Calculated properties

β-silicon nitride, Si_N, net charge -1, C1 with pseudo-Cs symmetry
functional: RPBE at r2SCAN's lattice
mean Si–Si distance (defect Si to 3 neighbours): 2.172 Å

anatase TiO₂(001) bearing 4.7 terminal OH groups per nm², after uptake of 1.6 HF per nm², 1.28 nm² supercell
functional: r2SCAN+rVV10
remark: a rebuilt layer, which a real surface needn't reach; from a provisional projection
back-bond strength as mean ICOHP before modification, Ti–O bonds that stay intact at surface Ti bonding to 1 added F: -4.98 eV
mean ICOHP of remaining titanium–oxygen back bonds after the modification at surface Ti attached to 1 added F: -4.59 eV

otherwise bare GaN(112̄0), reaction NH2* → NH* + H* (decomposition of an adsorbed fragment; the group's H moves to a surface N atom that is three or more bonds from its site, and its N atom bonds to a surface Ga atom that is two bonds from its site) at two bonded surface atoms (Ga-NH2 and N-H), 1.14 nm² supercell
functional: r2SCAN+rVV10
remark: not checked against measurements
energy of reaction: 1.66 eV
reaction energy for forming the product at the most favourable site found: 1.48 eV

ordered Sc₀.₁₂₅Al₀.₈₇₅N (Cm, monoclinic), Pᵢ, atomically ordered alloy
functional: HSE06
remark: the guest may have taken a host atom's site; this charge state isn't settled
nearest-neighbour P–N distance, charge state +5: 1.66 Å
nearest-neighbour P–Al distance, charge state -3: 2.20 Å

single Co adatom on one layer of pseudomorphic Rh on Ru(0001)
functional: transition-state theory on RPBE with r2SCAN+rVV10's prefactor
remark: not checked against measurements; the added element's arrangement is assumed; only a scale, as the barrier is under 3 kT
jump rate per path along the easiest diffusion direction at 400 °C: 1e+11 s⁻¹

NbAs (niobium arsenide) (I4₁md, tetragonal), freestanding 0.59 nm thick membrane with (001) surface orientation, made, asymmetric slab of 4 atomic layers, ordered O adlayer (8.3 atoms/nm²) on the Nb-terminated top surface
functional: r2SCAN
relaxed d_1,2 (top layer = 1): 1.236 Å
relaxed d_2,3 (top layer = 1): 1.912 Å
relaxed d_3,4 (top layer = 1): 1.044 Å

amorphous HfO2 with 6.7 OH per nm², reaction O-[C4H12NSi]* + Hf(OtBu)4 → O-Hf(OtBu)3* + [C4H12NSi]OtBu (Hf(OtBu)4 = tetrakis(tert-butoxo)hafnium) at a full inhibitor layer of bis(dimethylamino)dimethylsilane (bound by SiMe2(NMe2)2 + H* → SiC4H12N* + C2H7N; 1.7 per nm²), 1.19 nm² cell, gas at 10 Pa
functional: transition-state theory on optB88-vdW//r2SCAN+rVV10
remark: not checked against measurements; crowded by its periodic images; from a constrained structure, not a true saddle; one patch of a glass that a learned potential made; the separated products may be too high; with estimated vibrations
log10 of the net turnover frequency in s⁻¹ at 150 °C, neglecting competing reactions: -17.8
log10 of the net turnover frequency in s⁻¹ at 250 °C, neglecting competing reactions: -14.7
log10 of the net turnover frequency in s⁻¹ at 350 °C, neglecting competing reactions: -13.0

low-density amorphous SiO₂, one triplet O2 molecule
functional: r2SCAN on r2SCAN+rVV10 geometries
remark: not checked against measurements; the glass is a bond-switching model; the search can miss sites where the gas takes an electron or reacts; in some cells the top is approximate, as no saddle converged, or what the saddle joins is unconfirmed
gas permeation barrier, taken as the maximum insertion energy along the easiest path through the glass with respect to the free gas (median of 5 supercells): -0.05 eV
5-cell median of the bottleneck energy on the easiest diffusion path through the glass, relative to the most stable site: 0.06 eV

gaseous SiF3(NCO)⁻, doublet, anion of: trifluoro(isocyanato)silane
functional: ωB97X-D3(BJ)
Hirshfeld charge q(Si): 0.52 e
Hirshfeld charge on each F atom: -0.23 e
Hirshfeld charge on the isocyanato ligand: -0.82 e
Hirshfeld ρ_s(Si): 0.05
Hirshfeld atomic spin population of each F: 0.00
Hirshfeld spin population on the isocyanato ligand: 0.95

cyclo[C(CH₂CH₃)(O)CHCHCHCH]_ads → cyclo[C(CH₂CH₃)(O)CHCCHCH]_ads + H_ads at the rhodium (211) surface
functional: rev-vdW-DF2
d_TS(C-H), breaking bond: 1.60 Å
imaginary frequency of the transition state (magnitude, rigid slab): 743 cm-1
net charge on the adsorbate at the saddle point (Bader partitioning): -0.74 e
ZPE correction to the forward barrier: -0.18 eV

amorphous In-Ga oxide (In:Ga = 3:1), O atom (bonded to 3 In; 2.55 Å from the defect) at interstitial H (charge -1; as a hydroxyl; nearest metals In at 2.4 Å, In at 2.5 Å, In at 2.6 Å, Ga at 2.9 Å and In at 2.9 Å)
functional: LAK on r2SCAN geometries
remark: such values missed their lab check; a learned potential made the glass; it may ionize in a larger cell; metals trap two of the electrons, and in HSE06 such forms are almost never as stable as charge +1
nuclear quadrupole coupling constant C_Q of ¹⁷O: 4.99 MHz

the gas-phase dissociation NbOF2 → NbOF + F
functional: ωB97M-V//ωB97X-D3(BJ)
remark: not checked against measurements
bond dissociation energy D_0: 6.36 eV

amorphous multicomponent oxide with In, Ga and Zn cations in a mole ratio of 2:1:1, O atom (bonded to 2 In, 1 Ga and 1 Zn; 3.50 Å from the defect) at interstitial H (charge -1; as a hydroxyl; nearest metals Ga at 2.5 Å, Ga at 2.6 Å, In at 2.7 Å, In at 2.7 Å and In at 2.8 Å)
functional: HSE06 on r2SCAN geometries
remark: such values missed their lab check; a learned potential made the glass; metals trap two of the electrons, and in HSE06 such forms are almost never as stable as charge +1; includes a lasting rearrangement of the glass
nuclear quadrupole coupling constant C_Q of ¹⁷O: -2.95 MHz

cubic diamond (carbon), Te_C, q = -1, spin 1/2, with off-center relaxation of Te, phonon-electron scattering omitted
functional: r2SCAN + T-matrix and Boltzmann transport
remark: this method missed its lab check on dopants that give free carriers; leaves out scattering by the defect's spin or reorientation; rough, as it's largely extrapolated to long waves
lattice thermal conductivity at 300 K for a defect concentration of 1 × 10²¹ cm⁻³: 88.5 W/(m·K)

B1-phase AlN with Er occupying 4.17% of cation sites, zero stress, one Al₄₆Er₂N₄₈ special quasirandom structure (SQS)
functional: LDA
remark: not checked against measurements
a-axis lattice constant: 4.057 Å

amorphous Al₂O₃ film surface with an areal OH density of 7.2/nm², reaction [C5HF6O2]* + MoCl5 → Cl* + [C5HF6O2]MoCl4* at a full inhibitor layer of hexafluoroacetylacetone (enol) (bound by Hhfac + OH* → C5HO2F6* + H2O; 2.7 per nm²), surface cell area 1.11 nm², p = 10 Pa
functional: transition-state theory on rev-vdW-DF2//r2SCAN+rVV10
remark: not checked against measurements; from a constrained structure, not a true saddle; one patch of a glass that a learned potential made; the final products' energy is unknown; the slab has a lower form; with estimated vibrations
log10 of the net turnover frequency in s⁻¹ at 250 °C, neglecting competing reactions: -34.8
log10 of the net turnover frequency in s⁻¹ at 400 °C, neglecting competing reactions: -27.6
log10 of the net turnover frequency in s⁻¹ at 550 °C, neglecting competing reactions: -23.0

clean W(110) surface, dicarbonyl(methylcyclopentadienyl)(nitrosyl)molybdenum adsorbed on a full inhibitor layer of butanethiol (bound by BuSH → C4H9* + S* + ½ H2; 2.7 per nm²), surface cell area 1.48 nm²
functional: transition-state theory on r2SCAN+rVV10
remark: not checked against measurements; with estimated vibrations
Arrhenius activation energy for molecular desorption (250 °C): 0.68 eV
log10 of the pre-exponential for desorption of the adsorbed molecule without reaction, in s⁻¹, at 250 °C: 17.9
log10 of the rate constant for non-dissociative desorption in s⁻¹ at 150 °C: 9.7
log10 of the rate constant for non-dissociative desorption in s⁻¹ at 250 °C: 11.3
log10 of the rate constant for non-dissociative desorption in s⁻¹ at 350 °C: 12.4

Nb-doped 2H-MoS₂ (P63/mmc) with 4.17% of Mo sites substituted (7.7×10²⁰ cm⁻³), neutral dopants periodically arranged in the layered bulk, cell fixed to the undoped r2SCAN+rVV10 one, spin-orbit interaction omitted
functional: HSE06 on r2SCAN+rVV10 geometries
remark: this method missed its lab check
c-axis optical effective mass of the pure host with the Fermi level rigidly shifted to give the same hole density: 0.991 m0
m*_opt ⊥ c (rigid-band model of the undoped host at the same hole density): 0.732 m0

CaF₂(111), reaction Ca* + 2 F* + CH3COOH(g) → Ca vacancy + CaF(CH3COO)(g) + HF(g) at a top Ca atom (originally bonded to 7 F), 1.52 nm² supercell
functional: ωB97M-V//r2SCAN+rVV10
remark: r2SCAN+rVV10 missed its lab check on which materials etch
overall reaction energy per removed atom: 6.21 eV

c-boron phosphide, Feᵢ
functional: r2SCAN
Bader charge of the Fe atom in charge state +1: 0.56 e
Bader charge of the Fe atom in charge state 0: 0.41 e

an N vacancy near the interface of Si2N2O on Si(001), 0.4 Å into the Si from interface 2, at a site bonded to 3 Si
functional: r2SCAN
remark: one site in one model; shallow levels aren't counted
thermodynamically stable charge state across the entire band gap of Si: 1 e

atomic F adsorbed on bare GaAs(110), coverage 0.74 per nm²
functional: r2SCAN+rVV10
remark: this method missed its lab check
adsorption energy E_ads (negative = exothermic): -3.78 eV
E_ads (vs. ½ F₂): -2.92 eV

gas-phase reaction [Mg(tBu)2]2 → 2 Mg(tBu)2
functional: a collision-limit estimate on ωB97M-V//PBE0-D3(BJ)
remark: not checked against measurements
log10 of an upper bound on the high-pressure rate constant in s⁻¹ at 200 °C: 7.4
log10 of an upper bound on the high-pressure rate constant in s⁻¹ at 300 °C: 9.6
log10 of an upper bound on the high-pressure rate constant in s⁻¹ at 400 °C: 11.1

Si–O scission in Si(OH)₃-OH by NH₃(aq), 1 M etchant, 3 more waters treated explicitly, associative channel
functional: ωB97M-V/SMD//B3LYP-D4
remark: this method missed its lab check
gas-phase electronic contribution to the activation free energy at 25 °C: 8.7 kJ/mol
solvation contribution to the Gibbs free energy of activation (implicit solvent, 25 °C): 21.8 kJ/mol
zero-point energy contribution to the Gibbs free energy of activation at 25 °C: 18.3 kJ/mol
thermal enthalpy contribution to ΔG‡ at 25 °C: -8.5 kJ/mol
-TΔS term in the Gibbs free energy barrier at 25 °C: 70.1 kJ/mol

aqueous-phase HF₂⁻ attack cleaving the Ge–N linkage of the Ge(OH)₃-NH₂ cluster representing an oxidized germanium nitride surface, 3 additional explicit waters, etchant concentration 1 mol/L, associative mechanism, alternative to the lowest-energy path located
functional: PBE0-D3(BJ)/SMD//B3LYP-D4
remark: this method missed its lab check
free energy of activation ΔG_act (25 °C, max. rise from reactants or any prior minimum): 30.8 kJ/mol

gas-phase reaction e + CHF₂CHF → CHF₂CF + H⁺ + 2e, parent molecule: 1,2,2-trifluoroethyl radical
functional: ωB97M-V//ωB97X-D3(BJ)
remark: not checked against measurements
thermochemical threshold E_th(0 K): 17.45 eV

CoAl (Pm-3m), S trapped at a vacancy of Al, S next to 8 Co and 6 Al, including the vacancy's formation, S taken from S2 gas, removed Al referred to the pure element
functional: r2SCAN
remark: not checked against measurements; run without spin, though r2SCAN would give the crystal moments
energy of solution ΔE_sol (ZPE not included): 2.75 eV
solution energy E_sol including zero-point energy: 2.76 eV

bare Mo(110), ordered monolayer of the carboxylic acid C13H10O2 (R-COOH → RCOO* + ½ H2, R = biphenyl-4-yl), 4.09 molecules per nm², 2 per cell
functional: optB88-vdW on rev-vdW-DF2 geometries
remark: this kind of calculation missed its lab check; such changes were mostly too negative; noisy by about 0.05 eV; a carboxylate has bent over, and binds through its carbon too
overlayer-induced change in work function ΔW: -0.88 eV

zinc-blende GeSi (F-43m), Pt on Si's site
functional: DD-RSH-CAM
no-phonon line energy for hole trapping by the defect in charge state -1: 0.78 eV

polar Pca2₁ phase of HfO₂ with 6.25 cat.% La and compensating vacancies on 1.56% of O sites, zero stress, one Hf₃₀La₂O₆₃ special quasirandom structure (SQS)
functional: r2SCAN+rVV10
volume/cation: 33.78 Å3
mean anion polar displacement (fluorite reference): 0.277 Å

fragmentation pathway [CFBrI]⁺ → CFI + [Br]⁺ (gas phase)
functional: ωB97M-V//ωB97X-D3(BJ)
remark: not checked against measurements
E_diss at 0 K: 5.90 eV

interstitial H in amorphous Ga-Zn oxide (Ga:Zn = 1:1), mean over O sites bonded to 4 Zn
functional: r2SCAN
remark: a learned potential made the glass; not checked against measurements
ΔE relative to the O-site average, q = +1: -0.16 eV